SevenNet-0 (machine-learned potential) gives MgPb4S3Se2 (space group Cm) a formation energy from the elements of -0.69 eV/atom.

GGA-PBE gives L12 Ni3Ge (space group Pm-3m) an average Fermi velocity of 1.625 10⁵ m/s.